{"formula": "Ca₂AgIn", "sg": "No. 123", "xc": "DFT (r2SCAN)", "CIE 1976 lightness": 74, "CIELAB a*": 8, "CIELAB b*": -3, "C*_ab": 9}
{"formula": "MgZr₆Bi", "sg": "No. 38", "xc": "DFT (r2SCAN)", "450 nm reflectance [%]": 56, "550 nm reflectance [%]": 58, "633 nm reflectance [%]": 58, "650 nm reflectance [%]": 58}
{"formula": "FrCrF₆", "sg": "No. 12", "xc": "hybrid DFT (HSE06)", "calculated smallest direct band-gap energy E_g,dir [eV]": 2.93, "calculated band-gap energy (incl. SOC) [eV]": 2.90}
{"formula": "K₃Na₂CuF₉", "sg": "No. 11", "xc": "hybrid DFT (HSE06)", "calculated band gap [eV]": 0.00}